First-principles data

| Compound | Method | Remark | Reaction energy E$_{rxn}$, non-interacting separate adsorbates [eV] |
|---|---|---|---|
| c-[C(C)CCCCHCH]* → CC(C)CHCHCC* on Ru(10$\bar{1}$5) | r2SCAN+rVV10//rev-vdW-DF2 | not checked against measurements | -0.96 |
| reaction MoCp2* → Mo(cyclo[CCHCHCHCH])(Cp)* + H* on Mo(111) | RPBE//rev-vdW-DF2 | this method puts whole depositions too far uphill | -0.20 |